Simulation summary

When F6Li2Ru [No. 136] is calculated with DFT (r2SCAN), the largest site-resolved magnetic moment is 1.17 μ_B, the net magnetization is 0.00 T and the energy gain of the FM state over the most stable alternative spin configuration is -1 meV per magnetic atom.
We ran r²SCAN+rVV10 on KCrTe [P4/nmm] and found that its largest site-resolved magnetic moment is 4.01 μ_B, its net magnetization is 0.00 T and its energy gain of the FM state over the most stable alternative spin configuration is -302 meV per magnetic atom.
When americium hexaboride [No. 221] is calculated with DFT-PBE, the largest site-resolved magnetic moment is 6.24 μ_B, the net magnetization is 0.00 T, the abs(P(EF)) is 0.0 % and the energy gain of the FM state over the most stable alternative spin configuration is -41 meV per magnetic atom.
When NiSiU [No. 62] is calculated with DFT (r2SCAN), the largest site-resolved magnetic moment is 1.39 μ_B, the net magnetization is 0.00 T, the abs(P(EF)) is 0.0 % and the energy gain of the FM state over the most stable alternative spin configuration is -16 meV per magnetic atom.
When Cs2Co2O5 [Cm] is calculated with r²SCAN+U, the largest site-resolved magnetic moment is 2.79 μ_B, the net magnetization is 0.00 T and the energy gain of the FM state over the most stable alternative spin configuration is -387 meV per magnetic atom.
We ran PBE+U on CrF6K2Mg [No. 123] and found that its largest site-resolved magnetic moment is 3.14 μ_B, its net magnetization is 0.00 T and its energy gain of the FM state over the most stable alternative spin configuration is -8 meV per magnetic atom.
When barium uranate(IV) [No. 62] is calculated with DFT-PBE, the largest site-resolved magnetic moment is 1.60 μ_B, the net magnetization is 0.27 T, the abs(P(EF)) is 100 % and the energy gain of the FM state over the most stable alternative spin configuration is 17 meV per magnetic atom.
We ran DFT (r2SCAN) on Lu2Co15Cd2 [R-3m] and found that its largest site-resolved magnetic moment is 1.88 μ_B, its net magnetization is 1.13 T, its abs(P(EF)) is 54 % and its energy gain of the FM state over the most stable alternative spin configuration is 117 meV per magnetic atom.